Computed values

1. half-Heusler LiInSn (space group F-43m): r2SCAN meta-GGA (remark: doubtful) electronic DOS in a window of about ±0.2 eV centered on the Fermi energy 0.028 states/eV per atom
2. La2ScLuO6 (space group P3m1): HSEsol theoretical direct band gap 5.292 eV
3. HfSi4C5 (space group I-4): MACE-MPA-0 (machine-learned potential) second-order elastic constant C44 114.6 GPa, Poisson's ratio (Hill) 0.310, polycrystalline P-wave velocity 7.717 km s⁻¹, polycrystalline transverse sound velocity 4.047 km s⁻¹, θ_D from elastic constants 595.3 K
4. Li2GaAlO4 (space group C2/m), (001) plane strained biaxially by +3%, remaining dimensions unchanged: PET-MAD-S 1.6 (machine-learned potential) elastic strain energy 14.65 meV/atom, mean in-plane stress σ_∥ (positive = tensile) 8.688 GPa